At the HSE06 level, Sr2STe [R-3m] (on the lattice of Ca2STe) shows a theoretical bandgap energy of 1.90 eV.
At the optPBE-vdW level, ZrSnPtS6 [#8] shows an average electron effective mass of 1.03 m_e.
According to PBEsol, Rb3SeO4H [#215] (constrained to the Cs3SeO4H lattice) has a theoretical bandgap energy of 2.38 eV.
According to PBEsol on HSE06 bands + SOC, PtSeO4 [#82] has a spherically averaged electron mobility μn (300 K) of 114.6 cm²/(V s), an ab-plane electron mobility μe at T = 300 K of 135.1 cm²/(V s) and a c-axis component of the electron mobility tensor at 300 K of 73.70 cm²/(V s).